ωB97X-D3(BJ) run on the gas-phase ligand exchange RhF6 + Al(C2H5)3 → Rh(C2H5)F5 + Al(C2H5)2F finished: Rh-F distance (reacting bond in the first reactant) = 1.81 Å, Rh-F Mayer bond order (reacting bond in the first reactant) = 0.90, Hirshfeld charge on the Rh in the first reactant = 1.05 e, Al-C distance (reacting bond in the second reactant) = 1.96 Å, Al-C Mayer bond order (reacting bond in the second reactant) = 1.03, Hirshfeld charge on the Al in the second reactant = 0.57 e